formula & symmetry & case & theory & remark & result & measured \\
\hline
BaGa$_2$Al$_4$ & Cmmm & - & vdW-DF2 & doubtful: it includes the strain energy of another functional's geometry & formation enthalpy -0.23 eV/atom & - \\
Cu2In2Se3S & C2 & - & r2SCAN & - & elastic-constant Debye temperature T$_D$ 245.3 K & - \\
Al$_2$Te$_5$ & C2/m & two-dimensional crystal, 2 monolayers & HISS+SOC & - & computed minimum vertical band gap 1.922 eV & - \\
LaRhNiGa$_2$ & P4/nmm & - & PBEsol & - & mean atomic volume 17.5 Å³ per atom & - \\
Li$_2$BaSiSSe$_3$ & Cm & chlorine substitutional on selenium (site 1 of 2), on 1 of 12 sublattice sites & AM05 & doubtful: it includes the strain energy of another functional's geometry & substitutional energy 0.73 eV & - \\
MnGa$_2$O$_4$ & I-4 & - & SCAN+rVV10 & - & maximum spin magnetic moment on a single atom 4.481 Bohr magnetons & MnGa2O4 (cubic, Fd-3m): ordered moment 3.6 μB (for Mn, 4.2 K) \\
Rb$_5$H$_3$Cl$_2$ & C2/m & neutral rubidium vacancy defect (12-fold site), 30-site supercell & HSE06 & - & computed max. energy gap near E$_F$ 4.042 eV; computed ε(lowest unoccupied) − ε(highest occupied) 0.000 eV; net spin magnetic moment per cell 1 Bohr magnetons; maximum spin magnetic moment on a single atom 0.262 Bohr magnetons & - \\
La$_4$AsTe$_3$ & R-3m & neutral lanthanum vacancy defect (next to 3 As and 3 Te), 32-site supercell & rMS-RPBEl & - & electronic density of states near the Fermi level (within about 0.4 eV) 0.505 states/eV per atom & - \\
PdNiCu$_2$ & R-3m & (10-10) face, t$_{film}$ = 5.2 Å & WC & - & electronic density of states near the Fermi level (within about 0.2 eV) 0.972 states/eV per atom; spin polarization ratio near the Fermi energy -47.29 %; maximum spin magnetic moment on a single atom 0.651 Bohr magnetons & - \\
Zn$_2$Hg$_3$S$_2$Te$_3$ & Cm & - & HSE06 & - & computed energy gap 0.00 eV & - \\
TiCl$_2$ & C2/m & two-dimensional crystal, 2 monolayers & HSE06+D3 & - & computed minimum vertical band gap 1.032 eV & - \\
La4Te7 & Cmm2 & neutral Te vacancy (6-fold site), 33-atom cell & LDA & - & electronic density of states near the Fermi level (within about 0.4 eV) 0.182 states/eV per atom & - \\
K$_2$Mg$_2$Si$_2$O$_7$ & P-31m & neutral magnesium vacancy defect, 39-site supercell & r2SCAN & - & average outward displacement of the defect's nearest neighbors 0.116 Å; maximum atomic displacement in the host lattice 0.263 Å & - \\
TiTaNbRu3 & P4mm & neutral Ta-on-Ru antisite (next to 4 Nb, 5 Ru and 4 Ta), 24-atom cell & TM & - & electronic density of states near the Fermi level (within about 0.4 eV) 0.676 states/eV per atom & - \\
Sc$_3$CoIn$_2$ & P4/mmm & neutral cobalt self-interstitial, 24-site supercell & PBEsol+DMFT & - & largest screened d-shell local moment in the paramagnetic phase 0.597 Bohr magnetons; maximum instantaneous local moment of a d shell 1.509 Bohr magnetons & - \\
SnSiTe3 & P-31m & sheet, 2 layers & r²SCAN+rVV10 & - & electronic density of states near the Fermi level (within about 0.2 eV) 0.349 states/eV per atom & - \\